| crystal | space group | case | theory | work function [eV] |
|---|---|---|---|---|
| V9W | P21/m, no. 11 | (0 1 0) face, 8.4 Å thick | r2SCAN | 4.88 |
| BeHfSi | P63/mmc, no. 194 | (11-20) face, 5.5 Å thick | LDA | 4.57 |
| MgYPd | Pnma | (001) surface, 17.1 Å film | PBEsol | 3.15 |
| WGeAs | C2/m, no. 12 | (1 1 0) face, 12.1 Å thick | HSE06 | 5.10 |